Calculated properties

With DFT-r2SCAN, we obtain for Hf6Po2S in P-3m1 a formation energy of -0.5 eV per atom. With vdW-DF-cx, we obtain for rhombohedral Mg4Sb2Te in R-3m, rhombohedral a formation energy of -0.5 eV per atom. With HSE06+D3, we obtain for monoclinic TeO2 in C2/c, monoclinic a formation energy of -1.0 eV per atom. In experiments on TeO2 (P41212), the formation enthalpy is -77.69 kcal/mol, or -1.123 eV/atom (298 K). Calculations on ScMgB4 in P6/mmm with DFT-r2SCAN yield a formation energy of -0.5 eV per atom.